{"compound": "MgCdTe2", "space_group": "P-4m2", "method": "DFT (r2SCAN)", "electronic dielectric permittivity ε_el (r2SCAN meta-GGA)": 6.05}
{"compound": "rock-salt YN", "space_group": "Fm-3m", "method": "DFT (r2SCAN)", "electronic dielectric permittivity ε_el (r2SCAN meta-GGA)": 9.58}
{"compound": "CdZn2S3", "space_group": "Cmc21", "method": "DFT (r2SCAN)", "electronic dielectric permittivity ε_el (r2SCAN meta-GGA)": 5.41}
{"compound": "Zn2PN3", "space_group": "Cmc2_1", "method": "DFT (r2SCAN)", "electronic dielectric permittivity ε_el (r2SCAN meta-GGA)": 5.02}
{"compound": "CuCd2GaTe4", "space_group": "I-42m", "method": "DFT (r2SCAN)", "electronic dielectric permittivity ε_el (r2SCAN meta-GGA)": 9.54}
{"compound": "ZrO2", "space_group": "P42/nmc", "method": "DFT (r2SCAN)", "electronic dielectric permittivity ε_el (r2SCAN meta-GGA)": 5.07, "experiment": "electronic permittivity = 4.9 (tetragonal, average over directions)"}
{"compound": "Ba2Bi2O5", "space_group": "P21/c", "method": "DFT (r2SCAN)", "electronic dielectric permittivity ε_el (r2SCAN meta-GGA)": 4.87}
{"compound": "ordered ZnTe0.5S0.5", "space_group": "I-42d", "method": "DFT (r2SCAN)", "electronic dielectric permittivity ε_el (r2SCAN meta-GGA)": 6.76}
{"compound": "K2Pb2O3", "space_group": "I213", "method": "DFT (r2SCAN)", "electronic dielectric permittivity ε_el (r2SCAN meta-GGA)": 4.68}
{"compound": "CuAsO4", "space_group": "C2/c", "method": "DFT (r2SCAN)", "electronic dielectric permittivity ε_el (r2SCAN meta-GGA)": 5.04}
{"compound": "AgIn5Se8", "space_group": "P-42m", "method": "DFT (r2SCAN)", "electronic dielectric permittivity ε_el (r2SCAN meta-GGA)": 7.11}
{"compound": "ScInTe3", "space_group": "C2/m", "method": "DFT (r2SCAN)", "electronic dielectric permittivity ε_el (r2SCAN meta-GGA)": 10.75}
{"compound": "Sc3BO6", "space_group": "Pnma", "method": "DFT (r2SCAN)", "electronic dielectric permittivity ε_el (r2SCAN meta-GGA)": 3.94}
{"compound": "monoclinic SrBiO3", "method": "DFT (r2SCAN)", "electronic dielectric permittivity ε_el (r2SCAN meta-GGA)": 6.99}
{"compound": "HgInPSe", "space_group": "R3m", "method": "DFT (r2SCAN)", "electronic dielectric permittivity ε_el (r2SCAN meta-GGA)": 11.46}
{"compound": "cubic perovskite strontium stannate", "method": "DFT (r2SCAN)", "electronic dielectric permittivity ε_el (r2SCAN meta-GGA)": 3.87}